Computed values

orthorhombic Rh₅Ga₂As (space group Pbam, no. 55) by r2SCAN -> computed E_gap 0.0 eV